DFT results

MS-PBEl predicts that the $\mathrm{V_{Zn}}^{×}$ defect (4-fold site) in Ca$_{2}$Zn$_{6}$Si$_{3}$ (space group P31m, No. 157) (supercell of 33 atoms) has an electronic density of states near the Fermi level (within about 0.4 eV) of 0.262 states/eV per atom.
r2SCAN meta-GGA gives TaIr$_{2}$ (space group Pnma, No. 62) a unit-cell parameter a of 5.557 Å, a lattice parameter b of 3.949 Å and a c lattice constant of 8.361 Å.
r2SCAN meta-GGA predicts that the (11-20) surface of KVSe2 (space group P63/mmc) (6.9 Å film) (remark: doubtful: the cells may differ in a second way, such as a distortion that only some of them made, so their differences needn't come from the stated change) has an EA of 2.74 eV.
r²SCAN+SOC predicts that the (101) facet of Sr$_{2}$Ag (space group I4/mcm, No. 140) (13.2 Å thick) has a WF of 2.54 eV.
r2SCAN meta-GGA gives the (100) facet of MgPb$_{4}$S$_{4}$Se (space group Imm2, No. 44) (8.1 Å thick) a calculated bandgap of 1.70 eV.
r2SCAN meta-GGA predicts that the $\mathrm{I_{Te}}$ defect in cubic SnTe (on 1 of 16 sublattice sites) has a unit-cell parameter a of 6.395 Å, a mean distance between the dopant and its 6 nearest neighbours of 3.323 Å and a per-atom volume change ΔV/V$_{0}$ of 1.173 %.
DFT-LDA gives the (110) surface of MnAgAl2 (space group P4/mmm) (5.9 Å film) a highest spin moment of any atom of 3.280 μB.
HSE06 hybrid DFT gives the $\mathrm{V_{Au}}^{×}$ defect (9-fold site) in SrMg$_{6}$Au$_{4}$ (space group P$\bar{6}$m2, No. 187) (33-atom host supercell, chemical potentials taken from the elemental phases) (remark: doubtful: it includes the strain energy of another functional's geometry) a ΔE$_{f}$ of 1.98 eV.
PET-OMAD-S (machine-learned potential) predicts that TiNbGe (space group I4/mmm) has a heat of formation of -0.56 eV/atom.
HSE06 hybrid DFT predicts that the (11$\bar{2}$0) facet of Ti$_{2}$Ni$_{3}$Si$_{4}$ (space group P$\bar{3}$m1, No. 164) (3.8 Å thick) has a calculated bandgap of 0.00 eV.
Measurements on undoped Zn2TiO4 (cubic inverse spinel, Fd-3m) find an optical gap of 3.56 eV (direct Tauc plot, phase assigned within multiphase powder, diffuse reflectance Tauc plot). r2SCAN meta-GGA gives a vanadium atom occupying a Ti lattice site in ordered inverse spinel Zn$_{2}$TiO$_{4}$ (on 1 of 4 sublattice sites) a calculated largest energy gap near the Fermi level of 1.218 eV and a calculated electronic gap between occupied and empty levels of 0.838 eV.
DFT (PBEsol) predicts that FePt2Au (space group P4/mmm) has a magnetization M of 0.88 μB/atom.